First-principles data

At the r2SCAN level, Cd2SeO (Cm) (remark: doubtful: the cell and its end members may not have kept one structure) shows an energy of mixing from CdSe and CdO in the P63mc structure of 85.94 meV/atom.